First-principles data

orthorhombic Ba$_2$In$_2$O$_5$ by r²SCAN (on a learned potential's structures, which DFT didn't relax again where its forces were small, with any size correction from that potential's own relaxations) -> E$_m$ (H_i, 3D) 0.833 eV
SrCaSiO$_4$ (space group Pnma), ion: H, by: interstitial, directions: 3 by r²SCAN (on a learned potential's structures, which DFT didn't relax again where its forces were small, with any size correction from that potential's own relaxations) -> E$_m$ (H_i, 3D) 0.977 eV